formula & symmetry & system & method & result \\
\hline
B19 WIr & Pmma & -1.5% biaxial strain in the (100) plane & PET-OMat-S (machine-learned potential) & min. optical phonon freq. at Γ (imag. as negative) 101.3 cm^-1 \\
AlAuGa$_2$Sb$_4$ & C2/m & - & DFT (PBEsol) & min. optical phonon freq. at Γ (imag. as negative) 44.56 cm^-1 \\
AgF$_6$Ti & P$\bar{1}$ & +1.5% biaxial strain in the (001) plane, other dimensions held & hybrid DFT (HSE06) & min. optical phonon freq. at Γ (imag. as negative) 44.19 cm^-1 \\
AlCu$_4$Sc & F$\bar{4}$3m & - & DFT (r2SCAN) & min. optical phonon freq. at Γ (imag. as negative) 95.57 cm^-1 \\
CaMgIn & P4/nmm & at 1 GPa & PET-OMat-S (machine-learned potential) & min. optical phonon freq. at Γ (imag. as negative) 71.27 cm^-1 \\
Cd2SeTe & I-42d & at 2 GPa & bond-order (force field) & min. optical phonon freq. at Γ (imag. as negative) 70.70 cm^-1 \\
Co$_8$Pd & I4/mmm & +2% biaxial strain in the (001) plane & DFT (PBEsol) & min. optical phonon freq. at Γ (imag. as negative) 136.8 cm^-1 \\
BCaPd$_3$ & P4mm & - & HSE12s & min. optical phonon freq. at Γ (imag. as negative) 104.2 cm^-1 \\
Sc3BiSeTe5 & Cm & - & rVV10 & min. optical phonon freq. at Γ (imag. as negative) 42.08 cm^-1 \\
AgAlTa & Imma & - & EAM (force field) & min. optical phonon freq. at Γ (imag. as negative) -68.27 cm^-1 \\
Ag$_9$Li & P4/mmm & on the lattice of Ag9Cu & PET-OMat-S (machine-learned potential) & min. optical phonon freq. at Γ (imag. as negative) 30.74 cm^-1 \\
CaInLi$_2$S$_4$ & I$\bar{4}$2m & - & PET-MAD-S 1.6 (machine-learned potential) & min. optical phonon freq. at Γ (imag. as negative) 105.7 cm^-1 \\
SbSc$_2$Se & R3m & - & PET-MAD-S 1.6 (machine-learned potential) & min. optical phonon freq. at Γ (imag. as negative) 120.2 cm^-1 \\
HfZrNi4B4 & Cmmm & +1.2% shear strain between [001] and [010] & DFT (r2SCAN) & min. optical phonon freq. at Γ (imag. as negative) 146.0 cm^-1 \\
Cd$_2$Hg$_2$MgS$_6$Zn & Cm & -1% biaxial strain in the (001) plane & DFT (r2SCAN) & min. optical phonon freq. at Γ (imag. as negative) 21.09 cm^-1 \\
CdZrZn2 & P4/mmm & on the lattice of MgZrZn2 & DFT (PBEsol) & min. optical phonon freq. at Γ (imag. as negative) 96.86 cm^-1 \\
ordered Mg$_{0.5}$Cd$_{0.5}$S$_{0.5}$Se$_{0.5}$ & P3m1 & +3% biaxial strain in the (0001) plane, other dimensions held & DFT (r2SCAN) & min. optical phonon freq. at Γ (imag. as negative) 29.99 cm^-1; orientationally averaged electronic relative permittivity ε$_r$,∞ 4.842; polarization-averaged long-wavelength refractive index 2.200 \\
C$_4$N$_6$ & Cmce & at 6 GPa & vdW-DF3-opt1 & min. optical phonon freq. at Γ (imag. as negative) 55.57 cm^-1 \\
Cd$_3$SSe$_4$Sn$_2$ & R3m & - & DFT (PBEsol) & min. optical phonon freq. at Γ (imag. as negative) 41.32 cm^-1 \\
monoclinic As$_2$Se$_3$ & - & +0.75% biaxial strain in the (010) plane & rVV10 & min. optical phonon freq. at Γ (imag. as negative) 15.75 cm^-1 \\
hexagonal FeGe & P6/mmm & - & PET-OMat-S (machine-learned potential) & min. optical phonon freq. at Γ (imag. as negative) 138.7 cm^-1 \\
HfTe$_2$ & I4/mmm & - & rVV10 & min. optical phonon freq. at Γ (imag. as negative) -131.4 cm^-1 \\
AlB$_3$N$_3$P & R3m & - & hybrid DFT (HSE06) & min. optical phonon freq. at Γ (imag. as negative) 153.3 cm^-1 \\
Au$_2$Ti & I4/mmm & -1.2% biaxial strain in the (100) plane & MACE-MPA-0 (machine-learned potential) & min. optical phonon freq. at Γ (imag. as negative) 112.7 cm^-1 \\
Hf$_3$PtSe$_8$ & P$\bar{3}$m1 & +0.8% biaxial strain in the (0001) plane & HSE06+D3(BJ) & min. optical phonon freq. at Γ (imag. as negative) 20.12 cm^-1 \\
LaRhSi & P4/nmm & - & BLYP & min. optical phonon freq. at Γ (imag. as negative) 90.36 cm^-1 \\
Br$_2$Cl$_4$Cs$_2$Mn & I4/mmm & - & BLYP & min. optical phonon freq. at Γ (imag. as negative) 40.23 cm^-1 \\
Cu$_5$Ga & Cmmm & - & hybrid DFT (HSE06) & min. optical phonon freq. at Γ (imag. as negative) 128.6 cm^-1 \\
ordered Zn$_{1.5}$Hg$_{0.5}$WO$_4$ & P1 & -1.2% uniaxial strain along [001] & DFT (r2SCAN) & min. optical phonon freq. at Γ (imag. as negative) 29.91 cm^-1; orientationally averaged electronic relative permittivity ε$_r$,∞ 6.347; polarization-averaged long-wavelength refractive index 2.519 \\
AlSe$_3$TeTlZn & P1 & -1% biaxial strain in the (001) plane & B3LYP & min. optical phonon freq. at Γ (imag. as negative) 58.47 cm^-1 \\
Ca$_3$Zn & Pm$\bar{3}$m & - & DFT (PBEsol) & min. optical phonon freq. at Γ (imag. as negative) 55.87 cm^-1 \\
Ag$_2$As$_2$BrH$_6$I & Pm & - & DFT (PBEsol) & min. optical phonon freq. at Γ (imag. as negative) 20.73 cm^-1; orientationally averaged electronic relative permittivity ε$_r$,∞ 4.731; polarization-averaged long-wavelength refractive index 2.175 \\